DFT results

We ran harmonic transition-state theory on r2SCAN+rVV10//rev-vdW-DF2 on the reaction CH3OH* → CH3O* + H* on Mo(321) precovered with 2.7 CH2CHCH2 per nm² (1.11 nm² cell) (remark: the same calculation in rev-vdW-DF2 missed its lab check on clean surfaces' barriers; any barrier to entering the layer is left out) and found that its log10 of the reaction probability per collision from the gas (300 °C, if the layer doesn't block it) is 0.0.
When the reaction Ru(C6H6)(chd)* → Ru(C6H6)* + chd* on Ru(10-15) precovered with 5.9 NH per nm² (1.69 nm² cell, chd: 1,3-cyclohexadiene) is calculated with harmonic transition-state theory on RPBE//rev-vdW-DF2 (remark: the barrier may be far too high, as the path may not begin at the reactant's lowest pose; the layer rearranges into a higher form than its reference, and a lower one may exist; the search may have missed a lower arrangement of the layer; DFT didn't follow the whole path; may be too fast, as any rise to the separated fragments isn't counted), the log10 of the reaction probability per collision from the gas (300 °C, if the layer doesn't block it) is -23.6.